Sr3InGa3 (No. 12)
functional: r2SCAN
mean Bader charge (Sr): 1.30 e
mean Bader charge (In): -0.59 e
mean Bader charge (Ga): -1.10 e

LiMn3Ti2O10 (No. 1)
functional: r²SCAN+U
hole mass (at 23° from the normal to the bc plane): 2.1 m_e
hole mass (at 16° from b): 6.0 m_e